Calculated properties

crystal; symmetry; case; theory; remark; result
Sc3GaAl2N6 (scandium gallium aluminum nitride); No. 8; -; BLYP; -; theoretical smallest direct gap 2.932 eV
CuNi2VS4; P-42m; -; PBEsol; -; net magnetic moment 0.20 μB per atom
Na2CdSnCl6 (sodium cadmium tin chloride); No. 146; -; PBEsol; -; "elastic constant C33 38.60 GPa; elastic constant C44 11.78 GPa; Poisson's ratio (Hill average) 0.357; longitudinal speed of sound in a polycrystal 3.639 km/s; transverse speed of sound in a polycrystal 1.718 km/s; elastic Debye temperature 194.9 K"
NiCo6Ge (nickel cobalt germanide); No. 187; (0001)-plane biaxial strain: -1.5%; vdW-DF2; -; volume 11.7 Å³ per atom
In2Ga2Al3Sb7 (indium gallium aluminum antimonide); No. 160; -; r²SCAN; -; "lattice constant a 4.436 Å; lattice constant c 76.21 Å; density 4.995 g/cm³; mean distance to the nearest neighbour 2.688 Å"
Co-Pt compound CoPt7; No. 225; -; HSE06; doubtful; "density of states within about 0.2 eV of the Fermi level 0.510 states/eV per atom; shear modulus (Hill average) 100.1 GPa; Young's modulus (Hill average) 265.6 GPa; elastic constant C11 349.3 GPa; elastic constant C12 208.4 GPa; elastic constant C44 126.6 GPa"
Nb-Fe-Rh compound NbFe4Rh; No. 216; noncollinear tetrahedral spin configuration; PBEsol; -; mean distance to the nearest neighbour 2.470 Å
NbS2 (niobium sulfide); No. 166; -; HSE06+D3(BJ); -; volume 18.4 Å³ per atom
MoPt2Se6 (molybdenum platinum selenide); No. 12; -; rev-vdW-DF2; -; theoretical band gap 0.00 eV
SiO2; P21/c; -3% biaxial strain in the (001) plane, other dimensions held; SevenNet-0+D3(BJ) (machine-learned potential); doubtful; "energy relative to the unstrained cell 5.527 meV/atom; mean in-plane stress, positive in tension -2.031 GPa"
ZrMoNi2Si4 (zirconium molybdenum nickel silicide); No. 99; -; PET-OMat-S (machine-learned potential); -; "elastic constant C44 111.9 GPa; Poisson's ratio (Hill average) 0.289; longitudinal speed of sound in a polycrystal 6.429 km/s; transverse speed of sound in a polycrystal 3.502 km/s; elastic Debye temperature 480.4 K"
NaHSe; No. 129; -; HSE06+D3; -; "reflectance at 589 nm 8.563 %; refractive index at 589 nm 1.827; extinction coefficient at 589 nm 0.000; refractive index at 193 nm 2.229; extinction coefficient at 193 nm 0.755"
HfSn2SiO8; No. 59; -; PBEsol; -; volume 11.1 Å³ per atom
MgZn2S3 (magnesium zinc sulfide); No. 119; -; r²SCAN; doubtful: it includes the strain energy of another functional's geometry; formation energy -1.20 eV per atom
Tl2HCl; No. 123; -; LDA; -; "shear modulus (Hill average) 8.33 GPa; Young's modulus (Hill average) 22.70 GPa; elastic constant C11 38.58 GPa; elastic constant C12 36.53 GPa; elastic constant C13 5.42 GPa; elastic constant C33 74.84 GPa"
Mg2TlAl2; P2/m; -; PBEsol; -; volume 20.7 Å³ per atom